DFT results

| formula | symmetry | theory | formation energy per atom [eV per atom] |
|---|---|---|---|
| orthorhombic Ca₂Pt₂Sn | Immm, no. 71 | BEEF-vdW | -0.90 |
| rhombohedral SrPt₂Al | R3̄m, no. 166 | DFT (r2SCAN) | -0.98 |